Computed values

According to transition-state theory on r²SCAN+rVV10, a single Cu adatom on one layer of pseudomorphic Zn on Cu(100) (remark: not checked against measurements; the added element's arrangement is assumed) has a rate per path of hopping in the easiest direction (25 °C) of 2.2e+10 s⁻¹ and a rate per path of hopping in the easiest direction (100 °C) of 6.1e+10 s⁻¹.